First-principles data

crystal	case	theory	remark	solute binding energy relative to a substitutional site in bulk Ir, negative if bound [eV]
Si in the symmetric tilt Σ3(112)/[1-10] GB of fcc Ir	Ir-site substitution at the loosest site, GB area per solute 0.72 nm²	r²SCAN	this method missed its lab check	-0.05